1. Sr2PdIn2Sn4(101) surface (I4/mmm), 11.4 Å thick layer: HSE DOS within ~0.2 eV of EF 0.410 states/eV per atom